Calculated properties

## Mo(OH)3Cl2···H2O precursor complex on the gas-phase protolysis pathway to Mo(OH)4Cl + HCl, doublet
ωB97X-D3(BJ) results
Mo-Cl internuclear distance for the bond broken in going from reactants to products: 2.30 angstrom
Mo-Cl Mayer bond order (bond broken by the reaction): 1.03
H-O internuclear distance for the bond broken in going from reactants to products: 0.97 angstrom
H-O Mayer bond order (bond broken by the reaction): 0.96
d(Mo–O) for the bond formed by the reaction: 2.36 angstrom
MBO of the Mo–O bond that forms in the reaction: 0.32

## substrate-free film of 10 cation planes cut parallel to (110) from a halite-type AlN crystal (Fm-3m), 2×2 cell, with 2 H2O taken up on each face per 46 Å² cell
one-shot HSE06 on r2SCAN+rVV10 orbitals and geometries results
remark: not checked against measurements
energy with respect to bulk wurtzite (P63mc) and gas-phase H2O at 0 K: 375.6 meV per cation
bulk energy of the source polymorph relative to wurtzite (P63mc): 314.4 meV per cation

## H_i in a-In-Ga-Zn-O (In:Ga:Zn = 2:1:1), 171-atom sample no. 8
HSE06 (relaxed in HSE06) + transition-state theory with r2SCAN prefactors results
remark: a learned potential made the glass; the activation energy is too high, to judge by measurements
log10 of the diffusion pre-exponential factor D0 in cm²/s, charge state +1, 100 to 400 °C: -2.2

## baddeleyite-type HfO2, nearest-neighbor S_{O}–Zr_{Hf} pair, charge +1, spin 1/2, on the O site with 3 Hf at a mean 2.08 Å, about C1 symmetry, nucleus: O with 3 Hf at 2.08 to 2.14 Å, 2.58 Å from the atom with the most spin
r2SCAN on HSE06 geometries results
remark: this charge is never the stable one
¹⁷O CQ: -1.22 MHz
Voronoi spin population of the atom: 0.030 electrons

## reaction AlH3(N(CH3)3)* → AlH2(N(CH3)3)* + H* on Mo(110) precovered with 2.3 (Cp) per nm², 1.75 nm² cell
RPBE//rev-vdW-DF2 results
apparent activation energy relative to the gas-phase reactant: -1.63 eV

## amorphous InGaZnO4 of low density (4.75 g/cm³), O atom (neighbours Ga at 1.82 Å (which has 4 O), Zn at 1.98 Å (4 O), In at 2.15 Å (3 O); 3.28 Å from the defect) at an O vacancy holding one H (charge 0; as H on metal; the missing O was bonded to 1 Ga and 2 Zn; nearest metals Ga at 1.7 Å, Zn at 2.8 Å, Zn at 2.8 Å, In at 3.0 Å and In at 3.6 Å)
LAK on r2SCAN geometries results
remark: a learned potential made the glass; this form is never the stable one in HSE06
s-projected atomic spin population (PAW sphere): 0.007 electrons
p spin population ρp inside the atom's PAW sphere: 0.074 electrons

## amorphous In-Ga-Zn oxide (In:Ga:Zn = 3:2:1), In atom (bonded to 5 O; to 6 O without the defect; 2.54 Å from the defect) at an O vacancy with one H 2.4 Å away (charge -1; as H on metal; the missing O was bonded to 1 In, 1 Ga and 2 Zn; the metals nearest to the vacant site are In at 1.7 Å, In at 1.9 Å, Ga at 2.5 Å, In at 2.5 Å and In at 3.4 Å)
r2SCAN meta-GGA results
remark: not checked against measurements; a learned potential made the glass; it may ionize in a larger cell; metals trap two of the electrons, and in HSE06 such forms are almost never as stable as charge +1; without the cell's charged background, about 0.2 eV higher per unit of positive charge; with the core hole its sign may differ
initial-state ΔBE(In 1s) vs. the In mean in the defect-free film: 0.89 eV
initial-state contribution to the In 1s binding energy shift, referenced to the same atom with no defect present: 0.21 eV

## C-type Y2O3, nearest-neighbor Ge_{Y}–N_{O} pair, in its lowest form at each charge
r2SCAN meta-GGA results
remark: not checked against measurements
charge-state -2 relaxation volume, Fermi level pinned to the valence band edge: 11.1 Å3
relaxation volume for q = -2, EF at the CBM: 2.4 Å3
min. slope of formation energy vs. (001) biaxial tensile strain across orientational variants of the defect, q = -2, EF = VBM: -110 meV/%
upper bound over defect orientations of the formation energy change per unit tensile biaxial strain in the (001) plane, charge -2, Fermi level at VBM: -97 meV/%
lowest slope of formation energy vs. tensile strain among defect orientations, uniaxial stress along [110], charge -2, Fermi level at the valence band maximum: -67 meV/%
maximum strain derivative of the defect formation energy over orientations, uniaxial tension along [110], charge state -2, Fermi level at the VBM: -12 meV/%

## hexagonal NbSi2 (P6_222), solute Ta atoms, rich limits set by the pure elements or spontaneous vacancies, ignoring other compounds
RPBE on r2SCAN geometries results
remark: not checked against measurements
activation energy for interstitial diffusion at equilibrium under Nb-rich conditions, referenced to the most stable site: 5.21 eV
activation energy for interstitial diffusion at equilibrium under Si-rich conditions, referenced to the most stable site: 6.79 eV

## NH2/NH-terminated β-Si3N4(0001) (6.0 NH2 nm⁻², 6.0 NH nm⁻²), band of the symmetric N-H stretch of weakly hydrogen-bonded NH2 bonded to Hf and Si (one mode per cell) at the reacting site after the step N-Hf(NH2)(NEtMe)2* + NH3 → N-Hf(NH2)2(NEtMe)* + HNEtMe (earlier: Hf(NEtMe)4 binds at N-H and loses NEtMe as HNEtMe, then NH3 replaces the grafted group's NEtMe with NH2, releasing HNEtMe), 1.5 nm² cell
r2SCAN+rVV10 results
remark: the product may have lower forms
mean bond length ⟨r⟩ of the stretching bonds: 1.017 angstrom
k∥ (Cartesian, interatomic, along the bond): 40.1 eV/Å²
H···N H-bond distance: 2.60 angstrom

## Ni substituting for Si at the coincidence interface of tetragonal WSi2(110) with Ti-terminated TiN(111), one solute atom per 0.71 nm², matched at 4:9 surface cells, rotated by 0.2°, TiN strained by 1.2% and 0.4%
r2SCAN meta-GGA results
remark: not checked against measurements; an idealized interface, with no sites tried inside the TiN; the conductor would break within itself first
bulk-to-free-surface segregation energy of a substitutional solute, bulk WSi2 to WSi2 fracture surface (negative ⇒ segregation favoured): -1.08 eV

## SiO2(101) (α-cristobalite, single SiOH: 4.9 nm⁻²), C atom (in a molecule with no bond to the surface; bonded to 3 H and C; one of 4 alike) of intact adsorbed SiH3(NiPr2), coverage 0.61 per nm²
PBEsol ΔSCF on r2SCAN+rVV10 geometries results
remark: not checked against measurements
ΔEB(C 1s) relative to C coordinated by 3 H and one C in SiH3(NiPr2) gas: -0.07 eV

## (100) germanium substrate, originally bare with buckled dimers in a p(2×2) pattern, that has taken up 1.6 × 10¹⁴ HBr/cm², recoil ejection of Br from the surface, kick along the outward normal to the Br atom, which has 1 Br-Ge bond to the surface and is outermost, 1.28 nm² cell at 0 K, one trajectory after a recoil of 3.871 eV
r2SCAN molecular dynamics results
atomic-sphere-projected spin magnetic moment of the bromine at 18.39 fs into the trajectory: 0.00 Bohr magnetons
atomic-sphere-projected spin magnetic moment of the bromine at 38.19 fs into the trajectory: 0.00 Bohr magnetons
atomic-sphere-projected spin magnetic moment of the bromine at 62.39 fs into the trajectory: 0.00 Bohr magnetons
atomic-sphere-projected spin magnetic moment of the bromine at 90.99 fs into the trajectory: 0.30 Bohr magnetons
atomic-sphere-projected spin magnetic moment of the bromine at 128.39 fs into the trajectory: 0.42 Bohr magnetons

## TiSi2 (Fddd), randomly placed Sb atoms on Si sites, 2.9 per 100 lattice sites, or 4% of the Si sites
r2SCAN on PBEsol geometries results
Fermi-level DOS per atom: 0.33 states/(eV atom)

## substitutional Rh on one Al site 1.1 Å below the Al-terminated Al3Ti(110) surface
rev-vdW-DF2 results
vertical position of Rh above the clean surface's outermost atoms: -1.26 angstrom
shift of Rh from its lattice site: 0.15 angstrom
nearest Rh–Al separation: 2.69 angstrom
nearest Rh–Ti separation: 2.76 angstrom
q_Bader(Rh): -1.96 e
maximum host-atom displacement: 0.16 angstrom

## tetragonal TaP (I4_1md), free-standing (001) slab, 0.57 nm thick,, 4 atomic layers, unlike faces with the top one Ta-terminated, with 9 F atoms/nm² adsorbed in an ordered layer on the top face, 300 K, current along the less conductive in-plane <100> axis
RPBE on rescaled r2SCAN geometries results
remark: not checked against measurements; for the clean film: functionals differ widely on its moments
G_bal/G_bal,clean along the same crystal direction: 0.495

## amorphous gallium zinc oxide with an atomic Ga:Zn ratio of 1:5, Zn atom (bonded to 4 O; 3.88 Å from the defect) at an O vacancy (charge +2; the missing O was bonded to 4 Zn; nearest metals Zn at 2.3 Å, Zn at 2.4 Å, Zn at 2.6 Å, Zn at 3.3 Å and Zn at 3.4 Å)
LAK on r2SCAN geometries results
remark: such values missed their lab check; a learned potential made the glass
electric quadrupole interaction constant C_Q(⁶⁷Zn): -23.1 MHz

## Si4O5N2 on (001) silicon, O atom (bonded to 2 Si at 1.61 to 1.62 Å with an angle of 163°; 2.7 Å from the defect's centre; 0.6 Å into the amorphous Si4O5N2 from the interface) at a regular Si-Si bond with added O (charge 0; 0.9 Å into the Si from the interface) in a stack
r2SCAN ΔSCF on HSE06 geometries results
remark: atoms' shifts narrowly missed their lab check; one small model of the interface
O 1s core-level shift with respect to the mean binding energy in the interior of a-Si4O5N2 without the defect: -0.75 eV

## rhombohedral Sb2Te3, K_{i}
DD-RSH-CAM results
shortest K–Te bond length, q = +1: 3.15 angstrom

## [In(C2H3O2)3(H2O)3] dissolved in water, octahedral, singlet, ligand bound by 3 carboxyl O; ligand, in any protonation state: acetate
ωB97M-V/SMD//B3LYP-D4 with no outer waters results
Wiberg bond order of the In–O(carboxyl) bond: 0.39
WBI(In–OH₂): 0.30

## cubic diamond (C), nearest-neighbor Ge_{C}–O_{C} pair, charge -1, spin 1/2, about C1 symmetry, nucleus: O with 1 C at 1.31 Å and 1 Ge at 1.71 Å, part of the defect, 1.88 Å from the atom with the most spin
HSE06 hybrid DFT results
remark: the sign means little, as η is near 1
¹⁷O CQ: -9.15 MHz
ηQ: 0.98

## wurtzite GaN, nearest-neighbor Ca_{Ga}–Mn_{Ga} pair, charge -1, spin 2, about Cs symmetry, nucleus: Ga with 4 N at 1.94 to 1.95 Å, 3.14 Å from the atom with the most spin, mean of 2 alike
PBEsol on HSE06 geometries results
remark: the isotropic part lacks core polarization
⁶⁹Ga isotropic hyperfine coupling: 18.4 MHz
anisotropic part (A∥ − a_iso)/2 of the ⁶⁹Ga hyperfine interaction: 0.94 MHz

## Al(CH3)2F adsorbate on NiAl(100), Al-terminated
optB88-vdW//rev-vdW-DF2 results
remark: the same calculation in rev-vdW-DF2 missed its lab check; some starts fell apart, so it may be short-lived
adsorption energy E_ads (negative = bound): -1.91 eV
ΔEf [Al(s), CH4(g), HF(g), H2(g) reference]: -2.25 eV

## β2(2×4) InAs (001) slab with an otherwise bare surface, reaction AsH3(g) + Cl* → AsH2* + HCl(g) (exchange with a surface group; the molecule's H atom bonds to the surface group's Cl atom, and the rest of the molecule stays on the surface) at a surface In atom at the trench's edge, a neighbouring As bears H, 2.96 nm² cell
HSE06-D3(BJ)//r2SCAN+rVV10 results
remark: not checked against measurements
adsorption energy prior to reaction, negative for binding: -0.82 eV
reaction energy from separated reactants to separated products: 0.29 eV
energy change from separated reactants to products still adsorbed on the surface: -0.23 eV
product desorption energy: 0.52 eV

## β-Ga2O3, nearest-neighbor Ti_{Ga}–Zn_{Ga} pair, charge 0, on the Ga site with 6 O at 1.94 to 2.07 Å, atom: Ti with 6 O at 1.82 to 2.15 Å, part of the defect
PBEsol ΔSCF on r2SCAN geometries results
remark: such values missed their lab check, which had only other elements; less sure, as charge may have moved towards the hole
ΔEB(Ti 2p) relative to Ti_Ga (q = +1): -0.57 eV

## rutile SnO2(110) fluorinated to a coverage of 9.3 F atoms/nm², reaction Sn* + 4 F* + CH3CN(g) → Sn vacancy + SnF4(CH3CN)(g) at a top Sn atom (originally bonded to 5 O and 1 F), 1.29 nm² cell
r2SCAN+rVV10 results
remark: not checked against measurements; sensitive to the slab's thickness
energy of the overall reaction per atom removed: 5.08 eV

## alpha-quartz GeO2, nearest-neighbor Al_{Ge}–Si_{Ge} pair, charge 0, spin 1/2, about C1 symmetry, nucleus: Ge with 4 O at 1.72 to 1.82 Å, 1.82 Å from the atom with the most spin
HSE06 hybrid DFT results
remark: HSE06, which gave the structure, may spread the hole too far
⁷³Ge NQCC (eQV_zz/h): -37.7 MHz
ηQ: 0.35
Voronoi spin population of the atom: -0.008 electrons
s-projected spin magnetization within the atom's PAW sphere: -0.005 electrons
p contribution to the site's PAW-sphere spin magnetisation: -0.013 electrons
Nd↑ − Nd↓ in the atom's PAW sphere: 0.003 electrons

## hydroxylated α-Al2O3(0001) termination with 15.3 μ-OH/nm², surface Al atom (bonded to 5 O; 1.4 Å below the adsorbate-free surface's top heavy atom) beside intact adsorbed WOCl4, coverage 0.73 per nm²
r2SCAN ΔSCF on r2SCAN+rVV10 geometries results
remark: its lab check passed, but had no case like this; a bond of the surface opens
Al 2p3/2 BE shift from the substrate signal: 0.46 eV
Al 2p3/2 BE shift from the substrate line (initial-state part only): 0.32 eV
Al 2p3/2 final-state shift vs. the substrate line: 0.14 eV

## hexagonal HfB2 (P6/mmm), Fe_{i}
RPBE on r2SCAN geometries results
remark: not checked against measurements; may not be converged with the cell's size; a moment differs between the k-meshes; it pushes an atom of B off its site
Fe defect formation energy (reference: elemental bulk Fe): 7.26 eV

## a-InGaZnO (In:Ga:Zn = 10:1:1), 6 Ga atoms, defect-free, quenched sample 6
LAK on r2SCAN geometries results
remark: such values missed their lab check; a learned potential made the glass
average magnitude of the ⁷¹Ga quadrupole coupling constant C_Q over all Ga atoms: 16.7 MHz
mean gallium-71 quadrupolar coupling magnitude C_Q for the 4 atoms with 4 oxygen nearest neighbours: 14.3 MHz

## amorphous indium gallium oxide with an atomic In:Ga ratio of 1:1, O atom (bonded to 2 In and 1 Ga; 2.89 Å from the defect) at interstitial H (charge -1; as H on metal; nearest metals Ga at 1.7 Å, Ga at 2.0 Å, In at 3.1 Å, In at 3.1 Å and In at 3.3 Å)
LAK on r2SCAN geometries results
remark: such values missed their lab check; a learned potential made the glass; usually not the lowest form at this charge
¹⁷O quadrupole coupling constant (C_Q): 4.48 MHz

## gaseous AlCl3(NH3), name: amminetrichloroaluminium
binary-encounter-Bethe (BEB) theory on G0W0 levels//ωB97X-D3(BJ) results
remark: not checked against measurements
energy of the electron-impact ionisation cross-section maximum: 68 eV